Computed values

With r2SCAN meta-GGA, we obtain for Au4 Ca3 Ga7 (space group C2/m) a C11 of 134 GPa, a C12 of 51.1 GPa, a C13 of 47.2 GPa, a C22 of 126 GPa, a C23 of 64.5 GPa and a C33 of 109 GPa.
Calculations on Au6 Mg5 Rh1 (space group Immm) with r2SCAN meta-GGA yield a compression modulus of 107 GPa.